Computed values

With LDA, we obtain for BaFe₂P₂ in I4/mmm a DOS within ~0.4 eV of E_F of 0.581 states/eV per atom.
Calculations on WMoSi4 in P4/nmm with HSE03 yield a DOS within ~0.4 eV of E_F of 0.065 states/eV per atom.
With r2SCAN, we obtain for AlB2-type yttrium diboride a DOS within ~0.4 eV of E_F of 0.296 states/eV per atom, a direction-averaged Drude plasma frequency of 5.219 eV, a bare in-plane plasma frequency ω_p,ab of 5.406 eV, a Drude plasma energy ħω_p along the c axis of 4.821 eV, a bulk resistivity × MFP, directional mean of 12.19 10⁻¹⁶ Ω m² and a resistivity–mean free path product in the basal plane of 11.16 10⁻¹⁶ Ω m².
With BEEF-vdW, we obtain for ZrMoS₄ in Pmmn a DOS within ~0.4 eV of E_F of 0.583 states/eV per atom.
Calculations on NbSnO₄ in P2₁3 with HSE06 yield a DOS within ~0.4 eV of E_F of 0.148 states/eV per atom.
With BLYP, we obtain for ordered W₀.₅Mo₀.₅Pt₂ in P4/mmm a DOS within ~0.4 eV of E_F of 0.711 states/eV per atom.
With vdW-DF3-opt2, we obtain for NbW₄Mo in Amm2 a DOS within ~0.4 eV of E_F of 0.467 states/eV per atom.
Calculations on CoRhSi₄ in I422 with r2SCAN yield a DOS within ~0.4 eV of E_F of 0.323 states/eV per atom, a maximum phonon frequency at Γ (simulation cell) of 424.8 1/cm and an enthalpy of mixing ΔH_mix from the I4/mcm end members CoSi₂ and RhSi₂ of 45.72 meV/atom.